crystal; case; method; remark; log₁₀(k1/s⁻¹), forward step, per site with θ = 1 for each adsorbed reactant, T = 200 °C; log₁₀(k1/s⁻¹), forward step, per site with θ = 1 for each adsorbed reactant, T = 300 °C; log₁₀(k1/s⁻¹), forward step, per site with θ = 1 for each adsorbed reactant, T = 400 °C
the reaction Rh(acac)(CO)2* + O* → Rh(CO)2* + CH3C(O)2CHC(CH3)O* on Rh(211) precovered with 7.9 O per nm²; 1.78 nm² cell, acac: acetylacetonate; harmonic transition-state theory on RPBE//rev-vdW-DF2; "the surface itself rearranges; the layer rearranges into a higher form than its reference, and a lower one may exist; the barrier may be too low, as DFT didn't follow the whole path; DFT didn't follow the whole path; may be too fast, as any rise to the separated fragments isn't counted"; -10.6; -6.7; -4.0